DFT results

Te2SO7 (space group Pmn2_1, no. 31), O vacancy, Wyckoff site 2a, (x, y, z) = (0, 0.06, 0.09), atomic chemical potentials minimizing the defect formation energy by r²SCAN+rVV10 with HSE06 band edges (remark: further charges may be stable; The perfect crystal gains by a distortion that a defect or a carrier set off in another calculation, so it is probably unstable at 0 K, and these numbers are for the undistorted form) => formation energy with Fermi level at valence band top (charge +2) -2.28 eV, formation energy with Fermi level at valence band top (charge +1) -0.24 eV, formation energy with Fermi level at valence band top (charge 0) 1.19 eV